| Compound | Symmetry | Case | Method | Remark | Result |
|---|---|---|---|---|---|
| AlN (wurtzite), Ca content 16.7% and Si content 16.7% of cation sites | - | (0001) film at -2% biaxial strain, one quasi-random Al32Ca8Si8N48 cell, single domain | GGA-PBEsol | not checked against measurements | piezoelectric constant e31 -0.75 C/m²; piezoelectric constant e15 -0.53 C/m²; piezoelectric constant e31,f of a clamped film -1.02 C/m² |
| the reactant complex of the gas-phase oxidative addition Ir(acac) + H2O → IrH(acac)(OH) | - | singlet; acac: acetylacetonate | r²SCAN-D4//ωB97X-D3(BJ) | not checked against measurements | enthalpy at 298 K relative to the separated reactants -108.4 kJ/mol |
| amorphous Si3N4 with 4.3 NH2 and 4.3 NH per nm² | - | bis(tert-butylimido)bis(dimethylamido)molybdenum adsorbed on a full inhibitor layer of butanal (bound by butanal → C4H8O*; 0.9 per nm²), 1.16 nm² cell, gas at 10 Pa | transition-state theory on ωB97M-V//r²SCAN+rVV10 | not checked against measurements; crowded by its periodic images; one patch of a glass that a learned potential made; the slab has a lower form; with estimated vibrations | log10 of the equilibrium fractional coverage by the intact molecule, ignoring reactions (250 °C) -3.2 |
| pristine W(110) | - | surface W atom (bonded to H and 10 W, and to N of the adsorbate; 0.1 Å above the adsorbate-free surface's top heavy atom) beside reacted NH2 (split into NH (on W) and H (on W)), coverage 0.88 per nm² | r²SCAN ΔSCF on r²SCAN+rVV10 geometries | its lab check passed, but had no case like this; other products may be lower | core-level W 4f7/2 binding energy (from the Fermi level, calibrated to one measured line) 31.42 eV; core-level W 4f7/2 binding-energy shift (relative to the substrate's own line) 0.03 eV; initial-state part of the W 4f7/2 shift (relative to the substrate's own line) 0.17 eV; final-state (screening) part of the W 4f7/2 shift (relative to the substrate's own line) -0.14 eV |
| monoclinic HfO2 | P21/c | S on O's site, charge +1, spin 1/2, on the O site with 3 Hf at a mean 2.08 Å, about C1 symmetry, nucleus: O with 3 Hf at 2.06 to 2.15 Å, 3.0 Å from the atom with the most spin | PBEsol on HSE06 geometries | this charge is never the stable one | isotropic ¹⁷O hyperfine coupling a -5.11 MHz; axial ¹⁷O hyperfine coupling b (A∥ = a + 2b) -4.38 MHz; quadrupole coupling eQVzz/h of ¹⁷O 1.59 MHz; net spin on the atom (in its Voronoi cell) 0.031 electrons |
| bare Cu(111) surface | - | reaction Si2Cl6 → Si2Cl5* + Cl* at a full inhibitor layer of butanethiol (bound by BuSH → C4H9S* + ½ H2; 6.1 per nm²), less one molecule per cell,, 1.48 nm² cell, gas at 10 Pa | transition-state theory on optB88-vdW//r²SCAN+rVV10 | not checked against measurements; the inhibitors move aside, over an unknown barrier; with estimated vibrations | log10 of the rate constant of the reaction from the adsorbed state in s⁻¹ (400 °C) -2.1 |
| rutile TiO2 with 1 La for Ti and 1 F for O in 8 formula units | - | lowest arrangement found, stress-free, space group P1, the ideal rutile cell's axes a ≤ b | DFT-LDA | not checked against measurements; the rutile cell is partly reconstructed; undoped rutile TiO2 comes out much too soft; includes local shifts around the defects | mean polar displacement of Ti along a 0.036 Å; mean polar displacement of Ti along b 0.038 Å; mean polar displacement of Ti along c 0.003 Å |
| substitutional O at the Sc site 4.9 Å below the Al/Sc-terminated Al3Sc(111) surface | - | O relaxes off the site | rev-vdW-DF2 | this method missed its lab check on pure metals | substitution energy (O taken from gaseous H2O minus H2, Sc returned to solid Sc) 1.68 eV |
| amorphous 1:2:1 indium-gallium-zinc oxide | - | O atom (bonded to 3 In and 1 Ga; 3.30 Å from the defect) at interstitial H (charge -1; as H on metal; nearest metals Zn at 1.7 Å, Ga at 1.9 Å, Zn at 2.6 Å, Ga at 2.9 Å and In at 3.0 Å) | r²SCAN | such values missed their lab check; a learned potential made the glass; usually not the lowest form at this charge; includes a lasting rearrangement of the glass | quadrupole coupling C_Q of ¹⁷O -3.11 MHz; field-gradient asymmetry η 0.82 |
| Mo(CO)5 + Si2H6 → Mo(SiH3)2(CO)5 (gas phase, oxidative addition) | - | - | ωB97X-D3(BJ) | the bond is only partly broken in the product | reaction entropy at 298 K and 1 bar -173.6 J/(mol K); zero-point contribution to the reaction enthalpy 11.1 kJ/mol |
| thermal ALD of Ni2Si on Ni-terminated δ-Ni2Si(100) (axes b < a < c) from Ni(EtCp)2, then SiH2Cl2 | - | doses: 10 Pa for 2 s then 100 Pa for 10 s, with 5 s purges | a mean-field microkinetic model on rev-vdW-DF2 (worse than guessing on published processes) | this model missed its lab check; growth from the precursor alone may be false; the model has no sink for the precursor's carbon, so any that stays limits growth; some by-products' volatility is assumed; self-limited growth, off the film's composition, with solid C favoured; the amount may depend on the film's assumed reach; growth that counts as self-limited may still rise with the dose | net Ni growth per cycle (400 °C) 18 atoms/nm²; net Si growth per cycle (400 °C) 37 atoms/nm² |
| one Ru atom on a free-standing octahedral (1T) TiS2 monolayer missing one S atom from its upper face | - | - | RPBE on r²SCAN+rVV10 geometries | not checked against measurements | barrier to pass through the sheet from where it lands (from above) 1.11 eV; barrier to pass through the sheet from where it lands (from below) 1.52 eV |